Calculated properties

crystal & space group & system & method & remark & result \\
\hline
β-silicon carbide & - & Mg$_{Si}$, 3C phase, defect charge 0, total spin 1, near-C3v symmetry & PBEsol on HSE06 geometries & - & spin population summed over all C atoms 1.78 electrons; spin population summed over all Mg atoms 0.09 electrons; spin population summed over all Si atoms 0.13 electrons \\
bare Ni(111) & - & ordered monolayer of the carboxylic acid C9H18O2 (R-COOH → RCOO* + ½ H2, R = octyl), 3.85 molecules per nm², 1 per cell & BEEF-vdW on rev-vdW-DF2 geometries & not checked against measurements; uncertain by about 0.2 μB & spin moment of the ferromagnetic slab after coating minus that before 0.2 μB per molecule \\
the gas-phase dissociation VCpF⁺ → VCp⁺ + F & - & - & ωB97M-V//ωB97X-D3(BJ) & not checked against measurements & 0 K dissociation energy 4.97 eV \\
titanium disilicide & Cmcm & Sb dissolved, element-rich limits at μ$_{i}$ = μ$_{i}$(pure element) or where a vacancy formation energy reaches zero, other compounds neglected & PBEsol on r2SCAN geometries & not checked against measurements & equilibrium E$_{a}$ for interstitial diffusion from the ground-state site, Ti-rich 7.88 eV; equilibrium E$_{a}$ for interstitial diffusion from the ground-state site, Si-rich 6.87 eV \\